Simulation summary

optB88-vdW//rev-vdW-DF2 predicts that the reaction cyclo[CCCHCHCH]* → CCHCHCHC* on Rh(100) (remark: not checked against measurements) has an energy of reaction with all species adsorbed separately of -0.63 eV.

r2SCAN+rVV10 on rescaled r2SCAN geometries gives interstitial N in Ta2AlC in P63/mmc (under 1 bar each of NH3 and H2, if no compound forms) (remark: not checked against measurements; beyond the dilute limit, so only a formal value) a log10 of the equilibrium concentration of dissolved N in atoms per host atom at 100 °C of 14.8, a log10 of the equilibrium concentration of dissolved N in atoms per host atom at 400 °C of 8.5 and a log10 of the equilibrium concentration of dissolved N in atoms per host atom at 800 °C of 5.7.

r2SCAN+rVV10//rev-vdW-DF2 gives atomic H coadsorbed with 3.0 preadsorbed (CH3)3CN per nm² on Mo(321) (1.67 nm² cell) (remark: the same calculation in rev-vdW-DF2 missed its lab check on clean surfaces; the layer has a lower arrangement that the search missed; the search may have missed a lower arrangement of the layer) an E_form (ref. H2(g)) of -0.98 eV.

rev-vdW-DF2 gives the reaction AlCl3* → AlCl2* + Cl* on Al/Sc-terminated Al3Sc(111) precovered with 2.5 (MeCp) per nm² (2.03 nm² cell) (remark: the saddle has no imaginary mode on a rigid slab; the surface itself rearranges; the layer rearranges into a higher form than its reference, and a lower one may exist; may include a further rebuilding of the surface) a breaking Al-Cl bond distance at the TS of 2.35 Å, a Q_ads^TS (Bader, net) of -1.12 e and a change in forward activation energy on including zero-point energy of -0.01 eV.

r2SCAN predicts that interstitially incorporated Rh in amorphous Nb2O5 (charge +3, mean over cells) (remark: not checked against measurements; a learned potential made the glass) has a barrier for 10 Å migration out of its deepest site of 2.61 eV.

transition-state theory on rev-vdW-DF2//r2SCAN+rVV10 predicts that the reaction O-B(OEt)2* + H2O → O-B(OH)(OEt)* + EtOH (co-reactant's ligand exchange; following O-H* + B(OEt)3 → O-B(OEt)2* + EtOH; the grafted B is bonded to one O of the surface) on (101) face of α-cristobalite (SiO2) bearing 4.9 single silanols (≡Si–OH) per square nanometre (1.63 nm² cell) (remark: r2SCAN+rVV10 missed its lab check on barriers; the products lie above the transition state) has a log_10 k(300 °C) for barrier crossing by the adsorbed reactant (k in s⁻¹) of 6.9 and a log_10 k(400 °C) for barrier crossing by the adsorbed reactant (k in s⁻¹) of 7.6.

PBEsol ΔSCF on r2SCAN+rVV10 geometries predicts that a surface Co atom (bonded to 7 Si, and to Ti of the adsorbate; 0.5 Å below the adsorbate-free surface's top heavy atom) beside intact adsorbed TiI4 on pristine CoSi2(111) terminated by a complete Si–Co–Si triple layer (coverage 0.91 per nm²) (remark: its lab check passed, but had no case like this; partly dissociated, with a bond stretched by over 18%; its calibration, in a metal, may not carry over; at best metastable, as a reacted form is lower) has a Co 2p3/2 binding energy (referenced to the Fermi level, calibrated to one measured line) of 778.85 eV.

PBE0-D3(BJ)//ωB97X-D3(BJ) gives the gas-phase dissociative ionization e⁻ + Sc(iPr)Cl2 → Sc(iPr)Cl⁺ + Cl + 2 e⁻ (remark: not checked against measurements) an E_th (thermochemical, 0 K) of 11.09 eV.

LDA on rescaled PBEsol geometries gives the (331) facet of Co in Fm-3m (unreconstructed, vicinal to (111)) (remark: not checked against measurements) a WF of 4.90 eV. Experiment gives Co (fcc, Fm-3m) a work function of 5 eV.

r2SCAN predicts that C_Si at the Si core of the basal-plane 90° Shockley partial dislocation in SiC in P63mc (4H polytype, Burgers vector 1/3⟨1-100⟩, line along ⟨11-20⟩, glide plane (0001), core structure: glide set, with the double-period reconstruction, one defect per 12.3 Å of line) (remark: this method missed its lab check in Si) has a defect–dislocation interaction energy at defect charge q = 0, with attraction counted as positive of 1.44 eV.

HISS predicts that N replacing O near the interface of an amorphous SiO2 layer on amorphous InGaZnO4 (5.5 Å into the amorphous SiO2 from interface 1, at a site bonded to 2 Si) (remark: one site in one model; includes a wider rearrangement of the stack; not converged with the cell's size; an unsure charge correction; the same calculation in HSE06 missed its lab check) has an effective correlation energy U (negative for negative-U behavior), charge state +4 of -0.11 eV, an effective correlation energy U (negative for negative-U behavior), charge state +3 of 1.01 eV and an effective correlation energy U (negative for negative-U behavior), charge state +2 of 0.65 eV.

RPBE gives an O dangling bond (backed by one Si) near the interface of amorphous SiO2 on monolayer MoS2 (1.1 Å into the amorphous SiO2 from interface 2, total charge 0, reaction: O-H + H′2 → O-H′ + HH′) (remark: one path at one site in one model; the same calculation in HSE06 missed its lab check) an initial-state energy E_IS referenced to the isolated neutral passivated dangling bond and H2(g) of 0.00 eV, a transition-state energy relative to the isolated neutral passivated site and gas-phase H2 of 3.04 eV and a final-state energy minus the summed energies of the separate neutral passivated site and gas-phase H2 molecule of 0.07 eV.

r2SCAN with HSE06 band edges predicts that vanadium on the Hf site in t-HfO2 (in the growth that favours it most, with chemical potentials relative to the elements of -3.78 eV for V and -7.12 eV for Hf) (remark: not checked against measurements) has an E_form at the VBM (q = +1) of -2.08 eV, an E_form at the VBM (q = 0) of 0.78 eV, an E_form at the VBM (q = -1) of 3.78 eV, an E_form at the VBM (q = -2) of 8.50 eV and a formation energy ΔE_f with the Fermi level at the center of the bandgap of 0.60 eV.

r2SCAN-D4//ωB97X-D3(BJ) predicts that the reactant complex of the gas-phase oxidative addition NbHCp2 + Si2H6 → NbH(SiH3)2Cp2 (triplet) (remark: not checked against measurements) has a 298 K enthalpy referenced to the isolated reactants of -9.0 kJ mol⁻¹.

LAK on r2SCAN geometries gives an O atom (bonded to 4 In; 3.13 Å from the defect) at an O vacancy holding two H (charge +2; as one H on metal and a hydroxyl; the missing O was bonded to 3 In and 1 Zn; nearest metals Zn at 1.8 Å, In at 2.2 Å, In at 2.3 Å, In at 2.8 Å and In at 3.0 Å) in amorphous In-Zn oxide (In:Zn = 1:1) (remark: such values missed their lab check; a learned potential made the glass) a NQCC C_Q for ¹⁷O of -3.20 MHz.

r2SCAN on HSE06 geometries gives the Nb-La pair (NbZr–LaZr) in monoclinic ZrO2 in P21/c (charge +1, spin 1/2, about C1 symmetry, nucleus: La with 7 O at 2.31 to 2.43 Å, part of the defect, 4.39 Å from the atom with the most spin) (remark: a lower, rearranged state exists) a site spin magnetisation (Voronoi-cell integration) of 0.024 electrons.

r2SCAN predicts that an O atom (bonded to 1 In, 1 Ga and 2 Zn; 2.76 Å from the defect) at an O vacancy holding two H (charge +2; as one H on metal and a hydroxyl; the missing O was bonded to 1 Ga and 3 Zn; nearest metals Ga at 1.6 Å, Zn at 2.1 Å, Zn at 2.1 Å, Zn at 2.6 Å and In at 3.4 Å) in amorphous In-Ga-Zn oxide (In:Ga:Zn = 1:3:6) (remark: not checked against measurements; a learned potential made the glass; without the cell's charged background, about 0.2 eV higher per unit of positive charge; with the core hole its sign may differ) has an initial-state contribution to the O 1s binding energy shift from the average over O atoms in the defect-free film of 0.10 eV and an O 1s binding energy shift in the initial-state approximation, relative to the same atom without the defect of 0.01 eV.

PBE0-D3(BJ)//ωB97X-D3(BJ) predicts that the product complex of the gas-phase abstraction MoI4 + SiCl3 → MoI3 + SiCl3I (quartet) (remark: not checked against measurements) has a 298 K enthalpy referenced to the isolated reactants of -104.5 kJ mol⁻¹.

r2SCAN gives Ta segregated to a substitutional site at the Σ5 (210)[001] STGB in fcc Cu (one Ta atom per 0.14 nm² of boundary, pulled along its normal at 0 K with the lateral lattice held, 30-site bicrystal 3.6 Å across at its narrowest with boundaries 12 Å apart, strain counted from the clean bicrystal's length) an interatomic distance of the Cu-Cu pair the load elongates most, at 0% strain of 2.53 Å and a radius of the largest empty sphere between nuclei at 0% strain of 2.1 Å.

DD-PBE0 on HSE06 geometries gives the In-B pair (InGa–BGa) in wurtzite GaN in P63mc (charge +1, spin 1/2, about C1 symmetry, nucleus: Ga with 4 N at 1.91 to 1.93 Å, 1.93 Å from the atom with the most spin) (remark: the isotropic part lacks core polarization) a ⁶⁹Ga isotropic hyperfine coupling of -93.3 MHz and an axial hyperfine coupling constant b of ⁶⁹Ga (with A∥ = a + 2b) of -0.91 MHz.

BEEF-vdW on rev-vdW-DF2 geometries gives an ordered monolayer of the carboxylic acid C13H26O2 (R-COOH → RCOO* + H*, R = dodecyl, H* on a surface anion) on unpassivated (110) face of rutile-structured GeO2 (2.8 molecules per nm², 1 per cell) (remark: this kind of calculation missed its lab check; sensitive to the slab's thickness; such changes were mostly too negative) a work function change upon coating (vacuum level shift, no band bending) of -2.53 eV.

HSE06 predicts that an O self-interstitial (O(i)) in β-Ga2O3 in C2/m (net spin 1 μB at charge -1 and 0 μB at charge -2, in a metastable form at charge -2) (remark: one charge is never the lowest (negative U); the host also self-traps holes; such energies were too low in their lab check) has an E_em^vert (h⁺ capture, initial q = -2) of 1.16 eV.

r2SCAN+rVV10 gives the band of the Si-N stretch of NH2 bonded to Hf and Si (4 modes per cell) at the reacting site after the step N-HfCl3* + N2H4 → N-HfCl2(NHNH2)* + HCl (earlier: HfCl4 binds at N-H and loses Cl as HCl) on (0001) face of beta-Si3N4 carrying 6.0 NH2 sites and 6.0 NH sites per nm² (1.5 nm² cell) (remark: such values missed their lab check in r2SCAN+rVV10; the product may have lower forms) a lower end of the band's harmonic frequency range of 770 cm⁻¹, a harmonic vibrational frequency of the band's highest mode of 839 cm⁻¹, a harmonic vibrational wavenumber for light polarised along the surface normal of 834 cm⁻¹ and an infrared absorption wavenumber (harmonic approx., in-plane field) of 797 cm⁻¹.

ωB97X-D3(BJ) gives the pre-reactive complex of the abstraction Nb(CH3)3Cl2 + CH3 → Nb(CH2)(CH3)2Cl2 + CH4 in the gas phase (doublet) an entropy difference ΔS vs. free reactants (298 K, 1 bar) of -83.3 J/(mol K), a Hirshfeld fragment charge (first reactant) of -0.01 e and an integrated spin density on the atoms of reactant 1 of 0.03.

ωB97X-D3(BJ) predicts that the insertion reaction SiH(CH3)3 + SiCl2 → CH3Si(CH3)2SiHCl2 in the gas phase has a Hirshfeld charge on the less positive Si at the reaction site in the product of 0.24 e and a Hirshfeld charge on the more positive Si at the reaction site in the product of 0.29 e.

r2SCAN-D4//ωB97X-D3(BJ) gives the gas-phase protolysis Pt(MeCp)(CH3)Cl2 + HCl → Pt(MeCp)Cl3 + CH4 (remark: the same calculation in ωB97M-V missed its lab check on activation energies) a 298 K enthalpy of the transition structure for elementary step 1 of 2 on the singlet PES relative to infinitely separated reactants of 144.1 kJ mol⁻¹.

r2SCAN on r2SCAN+rVV10 geometries predicts that a C atom (bonded to 3 C and N; C-C 1.52 to 1.53 Å, C-N 1.53 Å) of intact adsorbed SiH2(NHtBu)2 on bare NiSi(010), in the setting Pnma, whose b is the shortest axis (coverage 0.44 per nm²) (remark: the thin slab distorts; the surface is metastable, as it has a lower form) has an initial-state Bader charge of C (no core hole) of 0.31 e, a final-state partial charge on C from Bader analysis, including the charge of the core hole of -0.73 e and a Bader electron gain ΔN of the adsorbate in response to core ionization (overestimates the transferred charge) of 0.44.

LAK on r2SCAN geometries predicts that AlN (hexagonal, P63mc) with 2.78% B occupancy on the Al site (1.3×10²¹ cm⁻³) (periodic array of neutral dopants, at the undoped r2SCAN lattice, no spin-orbit coupling) (remark: the same calculation in HSE06 missed its lab check) has a calculated bandgap shift upon doping, measured between the host-like band edges of -0.145 eV.

r2SCAN-D4//ωB97X-D3(BJ) gives the gas-phase dissociative ionization e⁻ + Ti(NMe2)3(O2CH) → Ti(NMe2)2(O2CH) + NMe2⁺ (rearranged) + 2 e⁻ (remark: not checked against measurements) an E_th (thermochemical, 0 K) of 9.02 eV.

ωB97X-D3(BJ) gives the gas-phase oxidative addition Rh(EtCp) + HBr → RhH(EtCp)Br a ΔS_rxn at 298 K and 1 bar of -162.7 J/(mol K) and a zero-point energy difference (products minus reactants) of 11.7 kJ mol⁻¹.

HSE06 on r2SCAN geometries gives an O atom (bonded to 4 In; 3.73 Å from the defect) at interstitial H (charge +1; as a hydroxyl; nearest metals Zn at 2.3 Å, In at 2.4 Å, In at 2.6 Å, In at 2.7 Å and In at 3.5 Å) in amorphous In-Ga-Zn oxide (In:Ga:Zn = 3:2:1) (remark: such values missed their lab check; a learned potential made the glass) a NQCC C_Q for ¹⁷O of -1.69 MHz.

r2SCAN-D4//ωB97X-D3(BJ) gives the gas-phase silylation Ni(Me-amd)2 + SiH4 → Ni(Me-amd)(SiH3) + HMe-amd (HMe-amd: N,N'-dimethylacetamidine, Me-amd: N,N'-dimethylacetamidinate) (remark: not checked against measurements; the saddle lies below the separated products; part of the path wasn't followed, so the barrier may be higher) a ΔH‡(298 K) relative to separated reactants on the singlet surface of 32.0 kJ mol⁻¹.